Computed values

Hg<sub>2</sub>S<sub>2</sub>Se<sub>3</sub>TeZn<sub>4</sub> [Cm] by r²SCAN (remark: doubtful: it includes the strain energy of another functional's geometry) => energy of mixing from HgZn2SSe2 and HgZn2STe2 in the P3m1 structure 1.043 meV/atom